Computed values

| Crystal | Space group | Theory | Result |
|---|---|---|---|
| K3In2Bi2 | Immm | r2SCAN+rVV10 | mean atoms-in-molecules (AIM) charge on K 0.75 e; mean atoms-in-molecules (AIM) charge on In -0.13 e; mean atoms-in-molecules (AIM) charge on Bi -1.00 e |
| Cr2SeSCl2 | Pmm2, no. 25 | r2SCAN+rVV10 | ΔE_hull 24 meV/atom; atomisation energy per atom 3.87 eV atom⁻¹; mass density 3.83 g/cm³ |